Simulation summary

| Formula | Case | Method | Remark | Excess stress per surface in the direction of the 5.06 Å cell edge (positive values tensile) [N/m] | Half the slab's total excess 2D stress perpendicular to the 5.06 Å lattice vector (tensile positive) [N/m] | Absolute in-plane excess shear stress per surface parallel to the 5.06 Å cell edge [N/m] |
|---|---|---|---|---|---|---|
| a free-standing (112) film of 6 cation layers cut from tetragonal (P42/nmc) Hf0.5Zr0.5O2 | indexed on a 3.6 × 3.6 × 5.2 Å cell, Hf and Zr in alternate planes, bare | r²SCAN+rVV10 | not checked against measurements; the film left that phase as it relaxed, and what it became depends on the search | -2.88 | -0.10 | 0.02 |
| isolated slab with 6 metal-atom layers built from bulk ferroelectric Pca21 ZrO2 in the (001) orientation | polar axis c, 1×2 cell, with 3 × (OH⁻ added on the positive face and H⁺ added on the negative face) per 53 Å² cell | r²SCAN+rVV10 | not checked against measurements; includes the effect of the field from its faces' net charge | 1.64 | 0.79 | 1.40 |